Compound & Space group & System & Theory & Result \\
\hline
Sc4IrCo2 & R-3m & - & DFT (r2SCAN) & lattice constant a 4.426 Å; lattice constant c 21.44 Å \\
Sc2PTe2 & R-3m, no. 166 & nanosheet, 1-layer slab & HSE06+D3(BJ) & density of states within about 0.2 eV of the Fermi level 0.373 states/eV per atom \\
ordered Cd0.75Hg0.25Se0.5Te0.5 & Amm2, no. 38 & indium substitutional on cadmium (site 1 of 2), In doping level: 16.7% & vdW-DF & calculated gap between filled and empty levels 0.000 eV \\
CoNi2 & - & (0001) film, about 12 Å thick ({111} on the underlying cubic axes), with Cu for the outermost Ni & DFT (LDA) & calculated band gap 0.00 eV \\